crystal & space group & functional & first-neighbor distance r(Pa–N) [angstrom] & first-neighbor distance r(Ce–N) [angstrom] \\
\hline
Pa$_{3}$CeN$_{4}$ & Cmmm & r²SCAN & 2.42 & 2.54 \\